Q: What does HSE06 give for Sr4SnN4 in P21/c, no. 14 (temperature: 300)?
A: The lattice thermal conductivity (LTC) along the highest-LTC direction, HSE06-BTE, 300 K is 2.53 W/m·K, the mean phonon thermal conductivity κph at 300 K for isotopically pure material (Boltzmann transport, HSE06) is 2.29 W/m·K, the relative contribution of four-phonon processes to the scattering of heat-carrying modes at 300 K, from the Boltzmann transport equation with HSE06 is 5.3 %, the HSE06 BTE mean free path Λ50 at 50% thermal conductivity accumulation at 300 K is 36.7 nm, the a-axis lattice thermal conductivity at 300 K (BTE, HSE06) is 2.44 W/m·K and the κ_lat along the b axis at 300 K from the phonon Boltzmann equation in HSE06 is 2.15 W/m·K.